At the r2SCAN+rVV10 level, tetragonal Ba3GeS5 in I4/mcm shows an electron density of states mass of 0.59 m_e, an effective density of conduction states at 300 K of 1.1e+19 per cm³, a distance to the next conduction band of 0.31 eV, a hole mass of 0.82 m_e, a hole density of states mass of 0.87 m_e and an effective density of valence states at 300 K of 2e+19 per cm³. At the r2SCAN+rVV10 level, tetragonal Bi2RhMg2 in I4_1/amd shows a mean interband ε2 from 800 to 2500 nm of 41. At the hybrid DFT (HSE06) level, Cs2Ga6Ge3Te14 in P-3m1 shows a calculated least direct gap of 1.24 eV, a calculated band gap with spin-orbit coupling of 0.98 eV and a calculated least direct gap with spin-orbit coupling of 1.18 eV. According to DFT (r2SCAN), orthorhombic PdErAs in Pnma has an elastic constant (C11) of 170 GPa, an elastic constant (C12) of 84.2 GPa, an elastic constant (C13) of 69.5 GPa, an elastic constant (C22) of 199 GPa, an elastic constant (C23) of 102 GPa and an elastic constant (C33) of 211 GPa.